First-principles data

crystal	space group	system	theory	remark	result
aqueous Si-N bond scission in Si(NH2)2(OH)-NH2 (a cluster representing silicon nitride) by H3PO4 in the presence of H3O⁺	-	3 further explicit waters, etchant at 1 mol/L, its parts already together, associative path	r²SCAN-D4/SMD//B3LYP-D4	this method missed its lab check	Gibbs free energy change from the separated reactants to the fourth intermediate (an adduct) at 25 °C -145.4 kJ/mol; Gibbs free energy at 25 °C of the fifth transition structure (breaking Si–N bond) referenced to the infinitely separated reactants -102.9 kJ/mol; product-complex free energy at 25 °C, referenced to the free reactants -183.1 kJ/mol
glassy In2O3	-	In atom (with a share of the trapped electrons; neighbours O at 2.07, 2.10, 2.17 and 2.27 Å; nearest metal In at 2.78 Å; 2.5 Å from the defect) at interstitial H (charge -1; as a hydroxyl; nearest metals In at 2.5 Å, In at 2.6 Å, In at 2.7 Å, In at 2.9 Å and In at 3.0 Å)	r²SCAN	a learned potential made the glass; it may ionize in a larger cell; metals trap two of the electrons, and in HSE06 such forms are almost never as stable as charge +1	number of s electrons gained within the atom's sphere on introducing the defect 0.06
gaseous IrCl2Br	-	name: bromodichloroiridium	G0W0@ωB97X-D3(BJ)//ωB97X-D3(BJ)	not checked against measurements	binding energy of the occupied level numbered 1 from the HOMO, degenerate sets counted once 9.4 eV; binding energy of the occupied level numbered 2 from the HOMO, degenerate sets counted once 9.8 eV; binding energy of the occupied level numbered 3 from the HOMO, degenerate sets counted once 9.9 eV; binding energy of the occupied level numbered 4 from the HOMO, degenerate sets counted once 10.3 eV; binding energy of the occupied level numbered 5 from the HOMO, degenerate sets counted once 10.5 eV; binding energy of the occupied level numbered 6 from the HOMO, degenerate sets counted once 10.9 eV
the gas-phase abstraction Si(CH3)4 + Cl → Si(CH2)(CH3)3 + HCl	-	-	ωB97X-D3(BJ)	-	r_Cl–H (new bond in product 2) 1.28 Å; Cl-H Mayer BO (bond formed, product 2) 0.99; Hirshfeld charge on Cl in the second product -0.13 e
bare tetragonal SrTiO3(001), SrO-ended	-	ordered monolayer of the amine C18H39N (R-NH2 → RNH2*, R = octadecyl), 4.95 molecules per nm², 3 per cell	r²SCAN+rVV10 on rev-vdW-DF2 geometries	not checked against measurements	SAM formation energy per molecule vs the unfunctionalized surface and gas-phase precursor (negative if exothermic) -2.28 eV
Si vacancy near the interface of SiO2 on the polar faces of 4H-SiC (model 4)	-	1.3 Å into the 4H-SiC from interface 2, the C face, (000-1), of 4H-SiC against SiO2, at a site bonded to 4 C	TASK	one site in one model; a metastable level in HSE06; the defect moves or rebonds away from this site; includes a wider rearrangement of the stack; its rebonding leaves an atom further out short of a bond; not converged with the cell's size; the same calculation in HSE06 missed its lab check	defect level (+1/0) above EV of 4H-SiC 2.30 eV
As1 Ga1	-	S_As–H_i, in its lowest form at each charge	r²SCAN	the pair may not be bound	ΔV_rel (q = +2, EF = EV) 12.8 Å³; relaxation volume for q = +2, EF at the CBM 48.3 Å³; (dE_f/dε_∥)_min over orientations, (001) biaxial strain, tension positive, q = +2, EF = E_VBM -70 meV/%; largest (most positive) strain derivative of the formation energy among defect orientations, (001) biaxial tension, charge state +2, Fermi level at the valence band maximum -64 meV/%; lowest slope of formation energy vs. tensile strain among defect orientations, uniaxial stress along [110], charge +2, Fermi level at the valence band maximum -47 meV/%; maximum strain derivative of the defect formation energy over orientations, uniaxial tension along [110], charge state +2, Fermi level at the VBM -17 meV/%
Nb1 Si2	P6222, #180	point defect Al_Nb, rich limits set by the pure elements or spontaneous vacancies, ignoring other compounds	optB86b-vdW on r²SCAN geometries	not checked against measurements	defect formation energy of dissolved Al, Nb-rich chemical potentials, bulk Al reference 3.07 eV; defect formation energy of dissolved Al, Si-rich chemical potentials, bulk Al reference 1.47 eV
rutile TiO2	P42/mnm, #136	point defect Re_Ti, net spin 2 μB at charge +1 and 3 μB at charge 0, in a metastable form at charge +1	DD-r²SCAN	depends on the cell's size; such values missed their lab check	Eem^vert (e⁻ capture, initial q = +1) 0.39 eV; vertical optical ionization energy, electron to the conduction band, initial charge state 0 1.97 eV
α-cristobalite SiO2(101) with a single-silanol density of 4.9 nm⁻²	-	reaction O-W(NtBu)2(NMe2)* + H2O2 → O-W(NtBu)2(OOH)* + HNMe2 (co-reactant's ligand exchange; following O-H* + W(NtBu)2(NMe2)2 → O-W(NtBu)2(NMe2)* + HNMe2; the grafted W is bonded to one O of the surface), 1.63 nm² cell	transition-state theory on r²SCAN+rVV10	this method missed its lab check on barriers; the products lie above the transition state	log10 k for the surface reaction of the adsorbed reactant (k in s⁻¹, 300 °C) 8.4; log10 k for the surface reaction of the adsorbed reactant (k in s⁻¹, 400 °C) 8.9
bulk SiGe (F-43m) in which 1.56% of the germanium sites are occupied by sulfur (impurity density 3.7×10²⁰ cm⁻³)	-	ordered alloy, periodic array of neutral dopants, at the undoped r2SCAN lattice, site symmetry -43m, no spin-orbit coupling	r²SCAN	not checked against measurements; another form is close in energy, and other methods may prefer it; its carriers are neither clearly free nor bound	undoped-host L-valley offset EL − Ec 0.421 eV
clean TiN(100)	-	surface Ti atom (bonded to 5 N, and to N of the adsorbate; 0.1 Å above the adsorbate-free surface's top heavy atom; one of 4 alike) beside the adsorbed product of the step Hf(NMe2)3* → Hf(NMe2)2* + NMe2* (earlier: Hf(NMe2)4 dissociates at its bond to NMe2), coverage 0.86 per nm²	PBEsol ΔSCF on r²SCAN+rVV10 geometries	its lab check passed, but had no case like this; the program warned about the relaxation's electronic state; the product may have lower forms	Ti 2p3/2 core-level shift with respect to the substrate line 0.09 eV
bare Re(0001) substrate	-	ordered monolayer of the amine C6H7N (R-NH2 → RNH2*, R = phenyl), 5.08 molecules per nm², 2 per cell	rev-vdW-DF2	this kind of calculation missed its lab check; such tilts were far too large; not every molecule is bonded to the surface	tail tilt ⟨θ⟩ from the surface normal 41 deg
Mo1 Si2	I4/mmm, #139	cleavage fracture on a (001) plane decorated with Fe_Mo substitutional defects, C11b structure, 2.44 Fe per nm² or 1 per 4 primitive cells of the plane, neutral cell, cut between atomic planes 1.33 Å apart, with Si outermost on both sides	r²SCAN	not checked against measurements	W_sep(with Fe) − W_sep(pure) per Fe atom for rigid cleavage -0.95 eV; peak tensile stress in unrelaxed cleavage 33.2 GPa; change in peak cohesive stress (σ_max − σ_max,pure)/σ_max,pure -6.0 %
HfO2 (polar orthorhombic, No. 29) doped with Al and Mo on 12.5% and 6.25% of the cation sites respectively	-	stress-free, one quasi-random Hf26Al4Mo2O64 cell	r²SCAN	-	tr(ε^S)/3 (static, relative) 26.0; long-axis (a) static dielectric constant, strain-clamped 19.1; static relative permittivity εr along the b axis at constant strain 29.4; εc at fixed strain (static, polar axis) 29.6
a single Cu adatom at an A step (with a square microfacet) of Au(111)	-	-	transition-state theory on PBEsol with r²SCAN+rVV10's prefactor	the same calculation in r2SCAN+rVV10 missed its lab check on barriers; only a scale, as the barrier is under 3 kT	intralayer hop rate per path on the terrace, 250 °C 1.5e+11 s⁻¹; intralayer hop rate per path on the terrace, 400 °C 2.7e+11 s⁻¹